formula  system  functional  remark  Arrhenius activation energy of molecular desorption (250 °C) [eV]  log10 of the rate constant of molecular desorption in s⁻¹ (150 °C)  log10 of the rate constant of molecular desorption in s⁻¹ (250 °C)
amorphous SiO2 with 4.1 OH per nm²  tetrakis(tert-butoxo)hafnium adsorbed on a full inhibitor layer of acetic acid (bound by AcOH + OH* → C2H3O2* + H2O; 3.4 per nm²), 1.45 nm² cell  transition-state theory on HSE06-D3(BJ)//r²SCAN+rVV10  not checked against measurements; one patch of a glass that a learned potential made; the slab has a lower form; with estimated vibrations  1.14  9.3  11.9